| Compound | Symmetry | Functional | Remark | Energy of mixing from Ba2HfPbO6 and Sr2HfPbO6 in the P4/mmm structure [meV/atom] |
|---|---|---|---|---|
| BaSrHfPbO<sub>6</sub> | #47 | PBE | doubtful: it includes the strain energy of another functional's geometry | 1.042 |